r2SCAN gives Zn_Ga in CuCd₂GaS₄ (copper cadmium gallium sulfide) (space group No. 8) (sublattice concentration 1/4) (remark: doubtful) a computed widest gap near the Fermi level of 0.627 eV.
PBEsol predicts that Ba₄Mg₄Pb₃Ge (barium magnesium lead germanide) (space group No. 107) has a bulk modulus of 32 GPa.
TM predicts that the (11-20) surface of TiPdGe (space group P63mc) (4.2 Å film) (remark: doubtful: it includes the strain energy of another functional's geometry) has a surface energy of 1.74 J/m2.
r2SCAN gives P_C in Y₅C (yttrium carbide) (space group No. 166) (sublattice concentration 1/4) a substitution energy of -1.64 eV.
r2SCAN gives tetragonal Cs₂AgF₄ a density of states within about 0.2 eV of the Fermi level of 0.447 states/eV per atom.
LDA predicts that the (110) surface of tetragonal iron disilicide (7.6 Å slab) has a density of states within about 0.2 eV of the Fermi level of 0.652 states/eV per atom.
HSE06 predicts that a slab model of the (110) surface of Fe₃PtNi₂ intermetallic (thickness: approx. 7 Å, indexing: ordered cell, substitution: Ru for outermost Fe) (remark: doubtful) has a work function of 4.83 eV.
BEEF-vdW gives a (110) film of Pd2AgGa (about 8 Å thick, with Cu for the outermost Ag) a work function of 4.78 eV.
HSE06 predicts that the (100) surface of Mn₂Ni₄Zn₃ intermetallic (space group No. 12) (11.2 Å slab) has a density of states within about 0.2 eV of the Fermi level of 0.332 states/eV per atom, a spin polarisation near the Fermi level of -19.27 % and a largest spin moment on one atom of 4.234 μB.
vdW-DF3-opt1 gives Ni₆Zn₂N (nickel zinc nitride) (space group No. 123) a density of states within about 0.4 eV of the Fermi level of 0.764 states/eV per atom.
HSE06 gives neutral V_Sn in AuCu₄Sn intermetallic (space group No. 216) (24-atom simulation cell, with respect to the elemental phases) (remark: doubtful: it includes the strain energy of another functional's geometry) a formation energy of 1.32 eV.
PBEsol+DMFT predicts that the (010) surface of iron pernitride (space group No. 58) (9.1 Å slab) has a largest lasting moment of a d shell in the paramagnet of 0.815 μB, a largest instantaneous moment of a d shell of 1.944 μB and a mass enhancement of the quasiparticles of 1.927.
r2SCAN predicts that Te_Si in cadmium silicon diphosphide (space group No. 122) (sublattice concentration 1/10) has a computed widest gap near the Fermi level of 0.747 eV and a computed gap between filled and empty levels of 0.676 eV. As measured, undoped CdSiP2 (I-42d) has a band gap of 2.2 eV.
PBEsol gives Ti_Nb in NbVGe₂Sb₂ (space group No. 99) (sublattice concentration 1/4) a density of states within about 0.4 eV of the Fermi level of 0.363 states/eV per atom.
r²SCAN+D3(BJ) predicts that TeP2O6Cl2 (space group P-3) has a formation energy of -1.69 eV/atom.
MEAM (force field) predicts that CrFe₃Co₈ intermetallic (space group No. 8) has a volume of 11.3 Å³/atom.